At the DFT (r2SCAN) level, the (103) surface of ScTi2N2 (space group Immm) shows an E_surf of 1.6 J/m2.
According to DFT (r2SCAN), a tetragonal ScZr2N3(001) slab (space group #139) has an E_surf of 1.5 J/m2.
According to DFT (r2SCAN), a tetragonal UIr2Ge2(100) slab (space group #129) has an E_surf of 1.4 J/m2.
According to DFT (r2SCAN), the (131) surface of SmNbB4 (space group Cmmm) has an E_surf of 2.1 J/m2.
At the DFT (r2SCAN) level, a rhombohedral Ag6Zn7(02-21) slab (space group #166) shows an E_surf of 1.1 J/m2.
At the DFT (r2SCAN) level, the (021) surface of Hf2ZrGaC (space group Cmcm) shows an E_surf of 2.3 J/m2.
According to r2SCAN+rVV10, a monoclinic Sr3Ge2O7(100) slab (space group #14) has an E_surf of 1.0 J/m2.
At the DFT (r2SCAN) level, a cubic Mn7Fe(311) slab (space group #225) shows an E_surf of 2.0 J/m2.
According to DFT (r2SCAN), a tetragonal ZnBeSi2N4(110) slab (space group #82) has an E_surf of 2.4 J/m2.
According to DFT (r2SCAN), the (211) surface of Mn (space group Im-3m) has an E_surf of 1.7 J/m2.
According to DFT (r2SCAN), an orthorhombic YZr3N4(010) slab (space group #65) has an E_surf of 1.5 J/m2.
At the DFT (r2SCAN) level, the (310) surface of Ta4CN3 (space group Pm-3m) (remark: perhaps lowered by a distortion) shows an E_surf of 1.6 J/m2.
According to DFT (r2SCAN), an orthorhombic Sc3PtSi3(101) slab (space group #62) has an E_surf of 1.5 J/m2.
According to DFT (r2SCAN), a rhombohedral Li2ZrWO6(02-21) slab (space group #146) has an E_surf of 1.3 J/m2.
At the DFT (r2SCAN) level, a tetragonal Nb5Sb4(210) slab (space group #87) (remark: perhaps lowered by a distortion) shows an E_surf of 0.9 J/m2.
At the DFT (r2SCAN) level, a tetragonal NbAu(110) slab (space group #129) shows an E_surf of 1.7 J/m2.
According to DFT (r2SCAN), a β-FeSi2(201) slab (NM calculation) has an E_surf of 2.3 J/m2.
At the DFT (r2SCAN) level, a hexagonal La2Cd6Sn3(20-21) slab (space group #189) shows an E_surf of 0.8 J/m2.
At the DFT (r2SCAN) level, an orthorhombic Nb7Mo2(031) slab (space group #71) shows an E_surf of 2.4 J/m2.
According to DFT (r2SCAN), a tetragonal NdAg8Zn4(112) slab (space group #139) has an E_surf of 1.1 J/m2.
At the DFT (r2SCAN) level, the (100) surface of MgNi3P2 (space group C2/m) (no spin) shows an E_surf of 1.4 J/m2.
According to DFT (r2SCAN), a monoclinic Ba5Te3I3(201) slab (space group #12) has an E_surf of 0.3 J/m2.
According to DFT (r2SCAN), the (110) surface of YRh2 (space group Fd-3m) has an E_surf of 1.9 J/m2.
According to r2SCAN+D4, an orthorhombic HfGeTe3(100) slab (space group #62) has an E_surf of 0.2 J/m2.